Calculated properties

Within r2SCAN meta-GGA, Sc6GaP2S3 in C2/m is found to have an atomic volume of 19 A^3/atom. Within r²SCAN+rVV10, Tl2ReCl2F4 in C2/m is found to have a TN of 5.5 K, a T_MFA of 9.1 K, a Curie–Weiss temperature of -14 K, a spin-wave bandwidth of 2.1 meV, a maximum magnon velocity v_max of 1.5 km s⁻¹ and a minimum spin-wave velocity of 0.34 km s⁻¹. Within r2SCAN meta-GGA, LaCu2GaAl in I-4m2 is found to have a bulk modulus B of 91 GPa. PbBi2O4 in C2/m was studied in r²SCAN+rVV10 shifted to the HSE06 gap, where its index of refraction at 589 nm along a principal axis tilted 36° from a equals 2.44, its refractive index n for 589 nm light polarised at 37° to the c axis equals 2.51 and its index of refraction for b-polarized light (589 nm) equals 2.61. Within r2SCAN meta-GGA, LiCe2N3 in Immm is found to have an E(VB) − E(VB−1) of 0.64 eV. Within r2SCAN meta-GGA, La2Ga2Ge in C2/m is found to have an average interband contribution to Im(ε) in the 800–2500 nm range of 27. Au7In3 in P-3c1 was studied in r2SCAN meta-GGA, where its average interband contribution to Im(ε) in the 800–2500 nm range equals 49. Within r2SCAN meta-GGA, CaRhP in I41md is found to have a spectral width of the hyperbolic regime of 0.00 eV and an average interband contribution to Im(ε) in the 800–2500 nm range of 28.